First-principles data

- Sr2ZrHfO6 [C2/m]: r²SCAN m_e* 0.62 m0
- Sn3Si3N8 [C2], +1.5% uniaxial strain along [001], other dimensions held: r²SCAN m_e* 0.26 m0
- Cs2YbBrCl3 [Cmme]: mTASK (remark: doubtful) m_e* 0.63 m0
- Cd5MgS3Se3 [P3m1]: r2SCAN+D3(BJ) m_e* 0.15 m0
- C2H2N2Se [Pnma]: HSE06+D3(BJ) m_e* 1.59 m0
- Mg2Lu2O5 [P6_3/mmc]: HSE m_e* 0.40 m0
- MgAg2SiTe4 [I-42m], -1.5% uniaxial strain along [110]: GGA-PBEsol m_e* 0.09 m0
- Na4MgSi2Se6 [C2], -3% uniaxial strain along [100], other dimensions held: MS1 m_e* 0.75 m0
- CaAgTeBr [R-3m], on the lattice of CaAgTeI: r²SCAN m_e* 0.31 m0
- C28H24N2O4S4 [P-1], at 2 GPa: rVV10 (remark: doubtful: the cell isn't fully relaxed) m_e* 1.65 m0
- Cu6TaVTe8 [P-4m2]: TASK (remark: doubtful) m_e* 1.32 m0
- Pb7S6Se [R-3]: r²SCAN (remark: doubtful) m_e* 0.17 m0
- wurtzite cadmium selenide: GGA-PBEsol m_e* 0.05 m0 [experiment: electron mass 0.13 m_e (mean value)]
- Sc2PbZrO6 [R3]: GGA-PBEsol m_e* 1.29 m0
- La2AgAuO4 [P-1], +1% uniaxial strain along [010]: SCAN m_e* 0.61 m0
- C8H32N4O16P4 [I-4]: r²SCAN m_e* 1.04 m0
- ZrS3 (zirconium trisulfide) [Cmcm]: TPSS m_e* 0.72 m0
- S (sulfur) [P2_1/c], -1% biaxial strain in the (010) plane: rev-vdW-DF2 (remark: doubtful) m_e* 1.49 m0
- La4Al3InO12 [P-1]: GGA-PBEsol (remark: doubtful) m_e* 2.09 m0
- Hf2SnS4Se2 [P3m1], at 2 GPa: OFR2 m_e* 0.48 m0
- C4H5BrClN3 [P-1], at 1 GPa: HSE06+D3(BJ) (remark: doubtful) m_e* 3.38 m0
- CdZn6Se7 [R3m]: r2SCAN+D3(BJ) m_e* 0.12 m0
- C14H14Cl2HgN2O [P-1], at 3 GPa: HSE06+D3 (remark: doubtful) m_e* 2.44 m0
- LaCrO3 [R-3c], +3% biaxial strain in the (10-10) plane: GGA-PBEsol (remark: doubtful) m_e* 0.87 m0
- C10H4Cl2N4Se4 [P2_1/c]: vdW-DF2 m_e* 0.87 m0
- Na2YAsO4 [P2/m]: OFR2 m_e* 0.45 m0
- TiSiO4 [P21]: GAM m_e* 7.91 m0
- orthorhombic tungsten trioxide [Pbcn], -1% biaxial strain in the (001) plane: r²SCAN m_e* 0.42 m0 [experiment: unstrained WO3 (P21/c): electron mass 0.9 m_e (298 K, approximate value)]
- Y2S2Se [Immm]: TASK m_e* 0.51 m0
- CO2 (carbon dioxide) [P4_2/mnm]: r2SCAN+D3(BJ) m_e* 0.70 m0
- Ba3La3LuO9 [R3]: SCAN+rVV10 m_e* 0.54 m0
- Ca2HfTiO6 [P4/mcc]: AK13 (remark: doubtful) m_e* 1.43 m0